DFT results

ZrAl2PbO6 (R32, No. 155) / SevenNet-l3i5 (machine-learned potential) / ΔH_f -2.51 eV per atom
RbCoW2O8 (C2/m) / PBE+U / ΔH_f -1.95 eV per atom
In2PAs (P3m1) / r²SCAN+D3(BJ) / ΔH_f -0.36 eV per atom
NbTiPb2O6 (Pmm2, No. 25) / rev-vdW-DF2 / ΔH_f -2.39 eV per atom
PdCoSi (F-43m, No. 216) / PET-OMat-S (machine-learned potential) / ΔH_f -0.41 eV per atom
Al7Ni3MoW (P312, No. 149) / MACE-MPA-0 (machine-learned potential) / ΔH_f -0.21 eV per atom
AgAsO2 (P4mm) / LDA (remark: doubtful: it includes the strain energy of another functional's geometry) / ΔH_f -0.59 eV per atom
Bi3SbS6, sheet / PET-MAD-S 1.6 (machine-learned potential) / ΔH_f -0.38 eV per atom
AlGaAs2 (F-43m, No. 216) / PBE / ΔH_f -0.41 eV per atom
In4TeSe2S (R3m, No. 160) / PET-MAD-S 1.6+D3(BJ) (machine-learned potential) / ΔH_f -0.62 eV per atom
hexagonal InNi2 / PBEsol (remark: doubtful: it includes the strain energy of another functional's geometry) / ΔH_f -0.02 eV per atom
Ti3NbSi4 (Pmmm, No. 47) / SCAN (remark: doubtful: it includes the strain energy of another functional's geometry) / ΔH_f -0.49 eV per atom